| Crystal | Case | Functional | Remark | Result |
|---|---|---|---|---|
| RuCl₂(CO)₃ on Ru(0001) with 3.9 preadsorbed CH₃ per nm² | surface cell area 1.02 nm² | optB88-vdW//rev-vdW-DF2 | the same calculation in rev-vdW-DF2 missed its lab check on clean surfaces; it may split as it lands | E_ads (negative if bound) -4.49 eV |
| amorphous In-Ga mixed oxide with a molar In-to-Ga ratio of 1:2 | Ga atom (bonded to 4 O at 1.76 to 1.95 Å), quenched structure 4, no defects | r2SCAN with semicore states | such values missed their lab check; a learned potential made the glass | ⁷¹Ga quadrupolar coupling constant C_Q 24.7 MHz |
| reaction AlI₃* → AlI₂* + I* on Al/Ni-terminated NiAl(110) precovered with 3.7 (Cp) per nm² | surface cell area 1.64 nm² | optB88-vdW//rev-vdW-DF2 | the same calculation in rev-vdW-DF2 missed its lab check on clean surfaces' barriers; an adsorbed state may be short-lived; it may split as it lands; the barrier may be too high, as the path starts above the reactants' lowest state; the saddle has no imaginary mode on a rigid slab | activation energy from the adsorbed reactant 1.61 eV |
| zincblende GaAs | gallium–oxygen complex (Ga_As–O_As), most stable geometry for each charge state | HSE06 hybrid DFT | - | Fermi level above EV at which the stable charge state changes between 0 and -1, for a hydrostatic volume change of -1.5% 0.483 eV; Fermi level above EV at which the stable charge state changes between 0 and -1, for a hydrostatic volume change of +1.5% 0.510 eV; thermodynamic transition level 0/-1 above the valence band edge for -2% biaxial strain on (001), in the most stable defect orientation 0.383 eV; thermodynamic transition level 0/-1 above the valence band edge for +2% biaxial strain on (001), in the most stable defect orientation 0.405 eV; Fermi level above EV at which the stable charge state changes between 0 and -1, for the lowest-energy defect orientation at -1% strain under uniaxial stress along [110] 0.469 eV; Fermi level above EV at which the stable charge state changes between 0 and -1, for the lowest-energy defect orientation at +1% strain under uniaxial stress along [110] 0.482 eV |
| Al segregated to the coincidence interface between Rh(111) and TiN(001) | 1 solute per 1.00 nm², 16:11 surface unit cell match, twist angle 4.3°, TiN strain 2.4% and -0.8% | r2SCAN meta-GGA | this method missed its lab check; an idealized interface, with no sites tried inside the TiN; the host has moments that may be an artifact | change in ideal work of separation per segregant atom, Rice-Wang thermodynamic model, segregant on the TiN fracture surface (negative if embrittling) 3.19 eV; solute effect on work of separation, ΔW_sep per unit area, solute on the TiN cleavage surface 0.51 J m-2 |
| OH-terminated amorphous InGaZnO₄ (6.9 OH nm⁻²) | C atom (in a molecule with no bond to the surface; bonded to H, 2 C and Ru; one of 10 alike) of intact adsorbed RuCp2, surface coverage 0.86 nm⁻² | r2SCAN+rVV10 | one small patch, and a learned potential made the glass; the surface is metastable, as it has a lower form | bonded C–H distance 1.08 angstrom; carbon–carbon bond length 1.43 angstrom; bonded C–Ru distance 2.18 angstrom; height along the surface normal, measured from the adsorbate-free slab's topmost heavy atom 3.2 angstrom |
| wurtzite GaN | manganese–scandium complex (Mn_Ga–Sc_Ga), charge +1, spin 3/2, about Cs symmetry, nucleus: Ga with 4 N at 1.93 to 1.97 Å, 3.19 Å from the atom with the most spin, mean of 2 alike | HSE06 hybrid DFT | the isotropic part lacks core polarization | smallest-magnitude principal value of the ⁶⁹Ga hyperfine tensor 25.7 MHz; ⁶⁹Ga A-tensor eigenvalue of intermediate magnitude 26.3 MHz; ⁶⁹Ga A-tensor eigenvalue of largest magnitude 31.9 MHz |
| adsorbate-free Ta(110) surface | ordered monolayer of the phosphonic acid C2H7O3P (R-PO(OH)2 → RPO3H* + ½ H2, R = ethyl), coverage 3.72 molecules nm⁻², 2 per surface cell | BEEF-vdW on rev-vdW-DF2 geometries | not checked against measurements | average reaction energy per adsorbate (uncoated surface and gas as reference, negative = favourable) -2.64 eV; work function Φ of the uncoated substrate 5.00 eV |